Computed values

Al at the coincidence boundary between Ru (0001) and hexagonal wurtzite AlN (000-1) terminated by N, substitutional solute on the Ru sublattice at 1.0 Å from the interfacial plane, 0.76 nm² per solute, 4:3 supercell matching, rotation 30°, in-plane strain in AlN of 0.5% and 0.5% | r2SCAN (remark: not checked against measurements; an idealized interface, with no sites tried inside the AlN) | dopant or impurity segregation energy, bulk Ru substitutional site as zero (negative if trapped) -0.59 eV
amorphous In-Zn oxide (In:Zn = 5:1), Zn atom (bonded to 4 O; 2.36 Å from the defect) (the higher in shift of 2 such) at an O vacancy holding two H (charge +2; as one H on metal and a hydroxyl; the missing O was bonded to 3 In; nearest metals In at 2.0 Å, In at 2.1 Å, In at 2.3 Å, Zn at 3.4 Å and In at 3.6 Å) | r2SCAN (remark: not checked against measurements; a learned potential made the glass; without the cell's charged background, about 0.2 eV higher per unit of positive charge; with the core hole its sign may differ) | initial-state chemical shift of the Zn 1s binding energy from its mean in the defect-free film 0.64 eV | ΔE_B(Zn 1s, initial state) with respect to the same site in the defect-free cell 0.59 eV
low-cristobalite SiO2(101) (single-silanol coverage: 4.9 nm⁻²), band of the Si-O stretch of OH bonded to Si (mixed with the bend of OH bonded to Si; motion of the slab's own bonds; the lower in wavenumber of 2 such; one mode per cell) at the reacting site after the step Zr-O-H* + HfCl4 → Zr-O-HfCl3* + HCl (earlier: ZrCl4 binds at O-H and loses Cl as HCl, then H2O replaces the grafted group's Cl with OH, releasing HCl (three times)), simulation cell of 1.6 nm² | rev-vdW-DF2 (remark: such values missed their lab check in r2SCAN+rVV10; the product may have lower forms) | vibrational frequency in the harmonic approximation 889 cm^-1
the reaction CF3C(O)2CHC(CF3)O* → hfac* + O* on Ir(100), hfac: hexafluoroacetylacetonate | harmonic transition-state theory on RPBE//rev-vdW-DF2 | log10 k_fwd (s⁻¹) at 200 °C 8.7 | log10 k_fwd (s⁻¹) at 300 °C 9.4 | log10 k_fwd (s⁻¹) at 400 °C 9.8 | log10 of the reverse rate constant in s⁻¹ at 300 °C, per site at unit coverages 2.1
gas-phase abstraction reaction of O atoms with SiH3N(CH3)2 to give SiH3N(CH2)(CH3) and OH | r2SCAN-D4//ωB97X-D3(BJ) | ΔH of reaction at 298 K -70.1 kJ/mol
substrate-free Hf0.5Zr0.5O2 film with a thickness of 6 cation layers, cut parallel to the (100) plane of the polar Pca21 crystal, polar axis along c, Hf and Zr occupying alternate planes, 1×2 surface supercell, bare, 2 Sc dopant(s) on Hf sites + 1 O vacancy per 51 Å², dopants in the central layers of the film | one-shot HSE06 on r2SCAN+rVV10 orbitals and geometries (remark: not checked against measurements; the doped film is only metastable; the k-mesh can miss a band edge) | ionisation potential at the surface with the higher vacuum level before doping 8.35 eV | I_P at the lower-vacuum-level face (pre-doping) 8.40 eV | EA of the face with the higher vacuum level before doping 3.05 eV | electron affinity at the face with the lower vacuum level before doping 3.11 eV | calculated electronic band gap (counting any surface states) 5.29 eV
amorphous oxide of In and Zn in the atomic ratio 1:5, O atom (bonded to 1 In and 3 Zn; 3.81 Å from the defect) at interstitial H (charge +1; as a hydroxyl; nearest metals In at 2.5 Å, Zn at 2.5 Å, Zn at 2.6 Å, Zn at 2.8 Å and Zn at 2.8 Å) | r2SCAN (remark: such values missed their lab check; a learned potential made the glass; includes a lasting rearrangement of the glass) | ¹⁷O quadrupolar coupling constant C_Q 1.93 MHz | quadrupole asymmetry parameter η 0.38
hydroxylated (0001) surface of hexagonal La2O3 with 10.0 OH groups per nm², C atom (in C6H6N; bonded to H and 2 C; one of 5 alike) of the adsorbed product of the step OH* + aniline → NHPh* + H2O, θ = 0.83 nm⁻² | r2SCAN on r2SCAN+rVV10 geometries (remark: one of several forms of this termination; the surface is metastable, as it has a lower form; the product may have lower forms; a little less sure, as it converged slowly) | final-state partial charge on C from Bader analysis, including the charge of the core hole -1.25 e | extra electrons in the adsorbate's Bader volumes with the core hole relative to the ground state (overestimate of charge transfer) 0.15
aqueous [La(C2H4NO2)(OH)(H2O)7]⁺, tricapped trigonal prismatic, singlet, ligand bound by 1 carboxyl O; ligand, in any protonation state: glycinate | B3LYP-D4/C-PCM with no outer waters | O–H distance for the bond involving the most positive hydrogen atom 0.970 Å | zero-point energy correction 649.6 kJ/mol | number of atoms coordinated to La 9
amorphous oxide of Ga and Zn in the atomic ratio 5:1, Zn atom (bonded to 4 O; 3.57 Å from the defect) at an O vacancy holding two H (charge +2; as one H on metal and a hydroxyl; the missing O was bonded to 3 Ga; nearest metals Ga at 1.8 Å, Ga at 2.0 Å, Ga at 2.2 Å, Ga at 3.1 Å and Zn at 3.6 Å) | r2SCAN (remark: not checked against measurements; a learned potential made the glass; without the cell's charged background, about 0.2 eV higher per unit of positive charge; with the core hole its sign may differ) | initial-state chemical shift of the Zn 1s binding energy from its mean in the defect-free film 0.36 eV | ΔE_B(Zn 1s, initial state) with respect to the same site in the defect-free cell -0.04 eV
monoclinic HfO2, Lu_Hf-Lu_Hf, total magnetic moment 1 μB for q = -1 and 0 μB for q = -2, metastable configuration at q = -1 | r2SCAN (remark: one charge is never the lowest (negative U); the pair isn't bound at some charges; such values missed their lab check) | effective harmonic phonon energy of the q = -1 potential energy curve in the -1/-2 configuration coordinate diagram 25 meV | reorganisation energy λ for q = -2, starting at the q = -1 equilibrium geometry 0.34 eV | Huang–Rhys factor on the q = -2 potential energy surface, starting from the q = -1 structure 5.4 | effective harmonic phonon energy of the q = -2 potential energy curve in the -1/-2 configuration coordinate diagram 31 meV | full width at half maximum of the emission band at 0 K for electron capture at charge -1 0.38 eV
gas-phase ion-pair formation e⁻ + Pt(CO)2(NCMe) → Pt(CO)2⁻ + MeCN⁺ + e⁻, NCMe: acetonitrile | ωB97M-V//ωB97X-D3(BJ) (remark: not checked against measurements) | thermodynamic energy threshold E_thr at 0 K 11.47 eV
boron interstitial in amorphous MoN, relaxed from the largest voids, site-averaged | r2SCAN (remark: not checked against measurements; a learned potential made the glass; an estimate, as the glass settled further at some sites) | heat of solution relative to bulk B -0.36 eV
Ni diffusing along the Rh(111)/TiN(111) CSL interface (Ti termination), domain-matched at 16:13 surface unit cells, 13.9° twist, TiN carrying strains of -0.4% and -0.4% | PBEsol (remark: the same calculation in r2SCAN missed its lab check; an idealized interface; metastable, as the host can rebuild around the defect) | solute segregation energy from the preferred site in bulk rhodium (negative for binding) -0.22 eV
amorphous oxide of Ga and Zn in the atomic ratio 1:5, O atom (bonded to 1 Ga and 2 Zn; 2.98 Å from the defect) at interstitial H (charge -1; as a hydroxyl; nearest metals Ga at 2.2 Å, Ga at 2.5 Å, Zn at 2.6 Å, Zn at 2.6 Å and Zn at 2.9 Å) | LAK on r2SCAN geometries (remark: such values missed their lab check; a learned potential made the glass; it may ionize in a larger cell; metals trap two of the electrons, and in HSE06 such forms are almost never as stable as charge +1) | ¹⁷O quadrupolar coupling constant C_Q 4.96 MHz
alpha-GaN, Sr_Ga, charge +1, spin 1, about Cs symmetry, nucleus: Ga with 4 N at 1.92 to 1.96 Å, 1.96 Å from the atom with the most spin, mean of 2 alike | HSE06 (remark: the isotropic part lacks core polarization) | gallium-69 hyperfine parameter along the principal axis of weakest coupling -45.3 MHz | gallium-69 hyperfine parameter along the principal axis of second-strongest coupling -46.8 MHz | ⁶⁹Ga principal hyperfine coupling constant (largest in magnitude) -47.9 MHz
2×1 reconstructed Si0.5Ge0.5(100) surface, each dimer atom bearing one H, with O added at a density of 13.1 per square nanometre, recoil ejection of SiO2(OH)2 from the surface, kick along the outward normal to the group SiO2(OH)2 as a whole with ligands that it shared with its neighbours, which has 1 O-Ge and 1 O-Si bonds to the surface and whose Si lies 1.80 Å below the highest atom, 1.22 nm² cell at 0 K, one trajectory after a recoil of 12.43 eV | r2SCAN molecular dynamics (remark: may be off, as the trajectory didn't conserve energy well) | SiO(OH)2 exit angle relative to the normal as it clears the surface 33 degrees | in-plane COM kinetic energy of the outgoing SiO(OH)2 as it escapes the surface 0.11 eV | kinetic energy of the SiO(OH)2 group about its centre of mass as it comes free 1.13 eV | slab kinetic energy at the moment of SiO(OH)2 escape 3.01 eV | maximum atomic displacement in the slab as the SiO(OH)2 clears the surface 2.18 Å
one chromium atom adsorbed on a 1T-phase PtSe2 monolayer | HSE06+D3(BJ)//r2SCAN+rVV10 (remark: the same calculation in r2SCAN+rVV10 missed its lab check on metal adatoms; the program warned about an electronic state; may depend on the cell and k-mesh) | E_b of the adatom relative to the free atom (negative = bound) -1.572 eV
SrTiO3 (amorphous), reaction Sr-O + H2 → Sr-H + H-O of one molecule with one Sr-O bond, one site picked for a low TS, d(Sr–O) = 2.54 Å, CN(attacked Sr) = 7 O, CN(leaving O) = 1 Ti + 3 Sr, angles to the bond at O = 100°, 104°, 146° | r2SCAN on r2SCAN+rVV10 geometries (remark: not checked against measurements; a learned potential made the glass; other bonds change too; the search is unsure in glasses with a metal) | relative energy ΔE of the reactant complex (free gas + empty glass = 0) 0.14 eV
regular Hf atom (as a self-trapping site) near the interface of amorphous HfO2 on amorphous In3GaZn2O8, layer: amorphous HfO2, distance from interface 1: 2.4 Å, bonded atoms: 6 O | TASK (remark: one site in one model; one charge is only metastable; the glass itself may hold the carrier; includes a wider rearrangement of the stack; involves a charge at which the stack's own anions bond to each other; not converged with the cell's size; the same calculation in HSE06 missed its lab check) | Fermi level above the amorphous In3GaZn2O8 VBM at which charge states +2 and 0 have equal formation energy -0.60 eV
Ta–Pb pair (neutral atoms, isolated), spin treatment: unrestricted, state: lowest found | scalar-relativistic LDA (remark: unlike r2SCAN's) | net number of unpaired electrons at 1.6 Å 1 | net number of unpaired electrons at 2.4 Å 1
freestanding (010)-oriented film of θ-phase Al2O3 (C2/m, 10 cation layers thick), indices for (a, b, c) = (11.8, 2.9, 5.6) Å, 6 H2O(ads) per 64 Å² on each side | LDA on r2SCAN+rVV10 geometries (remark: not checked against measurements) | relative energy (bulk R-3c corundum plus free H2O at 0 K taken as zero) -31.0 meV per cation | polymorph energy difference, parent bulk minus α (corundum, R-3c) 127.8 meV per cation
In_4 cluster on the clean NiAl(110) surface, unreacted adsorbed state | RPBE (remark: the same calculation in r2SCAN+rVV10 missed its lab check) | E(heaped or upright) − E(flat-lying) 0.35 eV
an intermediate of the gas-phase oxidative addition Rh(MeCp) + PH3 → RhH(MeCp)(PH2), triplet, with both the old and the new bonds | PBE0-D3(BJ)//ωB97X-D3(BJ) (remark: not checked against measurements) | relative enthalpy at 298 K (vs. separated reactants) -131.2 kJ/mol